Simulation summary

At the DFT-HSE06 level, the Mg_Si defect in 3C-SiC (3C structure, Q = +1, electron spin 3/2, defect symmetry roughly Td (-43m)) (remark: such values missed their lab check; not corrected for spin contamination; values under 150 MHz may be the supercell's) shows a zero-field splitting D (spin-spin part only) of 0.00 MHz and a size of the zero-field splitting E (spin-spin part only) of 0.00 MHz.